Simulation summary

Task: estimate the hybrid DFT (HSE06) result for BaLaAg₂Zn₂ (P3̄m1, No. 164).
Answer: elastic constant C33 37.08 GPa, elastic constant C44 8.97 GPa, Poisson's ratio (Hill average) 0.407, longitudinal speed of sound in a polycrystal 2.726 km/s, transverse speed of sound in a polycrystal 1.079 km/s and elastic Debye temperature 121.3 K

Q: What does DFT (PBEsol) give for Ti₂CAs (P6₃/mmc, No. 194)?
A: The elastic constant C33 is 315.5 GPa, the elastic constant C44 is 158.4 GPa, the Poisson's ratio (Hill average) is 0.294, the longitudinal speed of sound in a polycrystal is 7.121 km/s, the transverse speed of sound in a polycrystal is 3.847 km/s and the elastic Debye temperature is 545.0 K.

Q: What does DFT (PBEsol) give for AgAl3As2Te2 (P-4m2)?
A: The elastic constant C33 is 85.20 GPa, the elastic constant C44 is 27.95 GPa, the Poisson's ratio (Hill average) is 0.323, the longitudinal speed of sound in a polycrystal is 4.433 km/s, the transverse speed of sound in a polycrystal is 2.267 km/s and the elastic Debye temperature is 254.3 K.

Task: estimate the hybrid DFT (HSE06) result for Gd₃ZrO (P4̄m2, No. 115).
Answer: elastic constant C33 118.7 GPa, elastic constant C44 52.73 GPa, largest spin moment on one atom 7.146 μB, Poisson's ratio (Hill average) 0.270, longitudinal speed of sound in a polycrystal 3.718 km/s and transverse speed of sound in a polycrystal 2.088 km/s

Task: estimate the rVV10 result for Hf2WSSe5 (P3m1).
Answer: elastic constant C33 48.57 GPa, elastic constant C44 13.90 GPa and Poisson's ratio (Hill average) 0.225

Q: What does DFT (r2SCAN) give for hexagonal RhB?
A: The elastic constant C33 is 324.4 GPa, the elastic constant C44 is 162.3 GPa, the Poisson's ratio (Hill average) is 0.328, the longitudinal speed of sound in a polycrystal is 6.916 km/s, the transverse speed of sound in a polycrystal is 3.497 km/s and the elastic Debye temperature is 539.5 K.

Task: estimate the DFT (PBEsol) result for SrCdO₂ (R3̄m, No. 166).
Answer: elastic constant C33 170.2 GPa, elastic constant C44 42.53 GPa, Poisson's ratio (Hill average) 0.339, longitudinal speed of sound in a polycrystal 5.069 km/s, transverse speed of sound in a polycrystal 2.501 km/s and elastic Debye temperature 342.2 K

Task: estimate the optB88-vdW result for SrRuRhAs2 (I-4m2).
Answer: elastic constant C33 93.22 GPa, elastic constant C44 18.78 GPa, Poisson's ratio (Hill average) 0.320, longitudinal speed of sound in a polycrystal 4.268 km/s, transverse speed of sound in a polycrystal 2.197 km/s and elastic Debye temperature 268.9 K

Q: What does DFT (PBEsol) give for Mo4CoSi (I422)?
A: The elastic constant C33 is 377.6 GPa, the elastic constant C44 is 137.3 GPa, the Drude plasma energy (mean over directions) is 3.005 eV, the Drude plasma energy (in the basal plane) is 3.077 eV, the Drude plasma energy (along c) is 2.856 eV and the resistivity times mean free path, ρλ (mean over directions) is 14.19 10⁻¹⁶ Ω m².

Task: estimate the r2SCAN+rVV10 result for ZrNb₂Te₆ (P3̄1m, No. 162).
Answer: elastic constant C33 40.26 GPa, elastic constant C44 17.23 GPa and Poisson's ratio (Hill average) 0.211

Q: What does DFT (PBEsol) give for Sr4N2HI (R-3m)?
A: The elastic constant C33 is 69.66 GPa, the elastic constant C44 is 25.72 GPa, the Poisson's ratio (Hill average) is 0.230, the longitudinal speed of sound in a polycrystal is 4.261 km/s, the transverse speed of sound in a polycrystal is 2.524 km/s and the elastic Debye temperature is 294.5 K.

Q: What does DFT (PBEsol) give for MgSnTe₂ (R3̄m, No. 166)?
A: The elastic constant C33 is 70.06 GPa, the elastic constant C44 is 32.56 GPa, the Poisson's ratio (Hill average) is 0.281, the longitudinal speed of sound in a polycrystal is 3.740 km/s, the transverse speed of sound in a polycrystal is 2.065 km/s and the elastic Debye temperature is 223.8 K.

Q: What does DFT (PBEsol) give for CaCuAl (P4/nmm, No. 129)?
A: The elastic constant C33 is 62.36 GPa, the elastic constant C44 is 36.06 GPa, the Drude plasma energy (mean over directions) is 5.451 eV, the Drude plasma energy (in the basal plane) is 6.340 eV, the Drude plasma energy (along c) is 2.954 eV and the resistivity times mean free path, ρλ (mean over directions) is 11.62 10⁻¹⁶ Ω m².

Task: estimate the DFT (PBEsol) result for Pd₂NiRu₅ (I4/mmm, No. 139).
Answer: elastic constant C33 403.2 GPa, elastic constant C44 180.4 GPa, Poisson's ratio (Hill average) 0.290, longitudinal speed of sound in a polycrystal 6.270 km/s, transverse speed of sound in a polycrystal 3.410 km/s and elastic Debye temperature 478.0 K

Q: What does DFT (PBEsol) give for Nb₄MoAl (P4/mmm, No. 123)?
A: The elastic constant C33 is 292.7 GPa, the elastic constant C44 is 55.25 GPa, the Drude plasma energy (mean over directions) is 4.389 eV, the Drude plasma energy (in the basal plane) is 4.875 eV, the Drude plasma energy (along c) is 3.205 eV and the resistivity times mean free path, ρλ (mean over directions) is 12.90 10⁻¹⁶ Ω m².

Task: estimate the DFT (PBEsol) result for Ba₃Sr₃As₄P₂ (P6̄2m, No. 189).
Answer: elastic constant C33 66.59 GPa, elastic constant C44 27.26 GPa, Poisson's ratio (Hill average) 0.281, longitudinal speed of sound in a polycrystal 3.936 km/s, transverse speed of sound in a polycrystal 2.172 km/s and elastic Debye temperature 228.1 K